DFT results

Crystal, Symmetry, System, Functional, Electronic density of states near the Fermi level (within about 0.2 eV) [states/eV per atom], Half-trace of the in-plane stress tensor (compression negative) [GPa]
tetragonal Ag2NiSn, P4/nmm, "biaxial ε∥ = -4.5%, (001) plane", GGA-PBEsol, 0.524, -2.794